Simulation summary

OsSbP in P2$_1$/c, monoclinic
functional: hybrid DFT (HSE06)
net spin moment: 0.00 μ_B/atom

Ti36SnSi17N18 in P-6m2
functional: DFT (PBEsol)
net spin moment: 0.00 μ_B/atom

Ag$_2$ZnSnTe$_2$S$_2$ in Fmm2, orthorhombic
functional: r²SCAN+rVV10
net spin moment: 0.00 μ_B/atom

In14Ga13Sn2P27 in Pm
functional: r²SCANh
net spin moment: 0.00 μ_B/atom